Computed values

At the r2SCAN+rVV10 level, orthorhombic Lu2S3 (Pnma) shows a V/N of 20.0 Å³/atom. At the r2SCAN, from the Fermi surface level, NiAs-type RhBi (P63/mmc) shows a directionally averaged Drude plasma energy of 6.39 eV. At the anisotropic Eliashberg theory in PBEsol level, tetragonal Ti2TaAu (P4/mmm) shows a superconducting critical temperature T_c (anisotropic Migdal–Eliashberg) of 1.8 K. According to DFT (r2SCAN), FeGaN2 (I-42d) has a ρ of 5.63 g cm⁻³, an E_hull (compound itself excluded from the hull) of 56 meV atom⁻¹ and a cohesive energy (E_coh) of 4.61 eV atom⁻¹. At the r2SCAN+rVV10 level, tetragonal NaMg2AgP (P4/nmm) shows an energy width of the hyperbolic regime of 0.00 eV, a chroma of 5, a L* of 73, an a* (+ red, − green) of -4, a b* of 3 and a lowest plasma energy E_p over electric-field directions of 1.94 eV. At the PBEsol, for the best-conducting or the mean polarisation level, CaGaAl (P-6m2) (wavelength: 300, thickness: 10) shows a lowest plasmon energy (best-conducting or mean polarization) of 13.14 eV. At the DFT (r2SCAN) level, rhombohedral Li2HCl (R-3m) shows a ρ of 1.59 g cm⁻³, an E_hull (compound itself excluded from the hull) of 99 meV atom⁻¹ and a cohesive energy (E_coh) of 2.87 eV atom⁻¹. At the DFT (r2SCAN) level, rhombohedral AgLuTe2 (R-3m) shows a V/N of 28.4 Å³/atom. According to DFT (r2SCAN), hexagonal Sc3Ir3SnP2 (P-62m) has a r2SCAN resistivity of a square wire of width 8 nm at 300 K of 17.1 micro-ohm cm. According to DFT (r2SCAN), tetragonal MnCuAs has a degree of current spin polarization (negative when minority-spin dominated) of 0.0 %, a smallest principal plasma frequency of 0.89 eV, a largest plasma energy ħω_p along any direction of 2.54 eV, a ρλ product of 51.2 10⁻¹⁶ Ω m², a (ρλ)_min (best transport axis) of 36.6 10⁻¹⁶ Ω m² and a ρλ along the worst axis of 256.2 10⁻¹⁶ Ω m². At the r2SCAN+rVV10 level, rhombohedral BTeO3F (R3) shows a magnetic moment per atom of 0.00 μ_B/atom. According to DFT (r2SCAN), NbP5O15 (C2) has an optical dielectric constant of 2.86, a wavenumber of the softest optical phonon of -8 1/cm and a top of the phonon spectrum at Γ with the LO–TO correction applied of 1379 1/cm.